DFT results

## interstitial H in amorphous InGaZnO4 (cooled at 270 K/ps), 168-atom sample no. 8, Fermi level at the conduction band minimum, against ½H2
DD-PBE0 results
remark: a learned potential made the glass; not checked against measurements
formation energy at the most stable site (charge +1): -0.52 eV
formation energy at the most stable site (charge -1, counting only the hydride at -1): 0.32 eV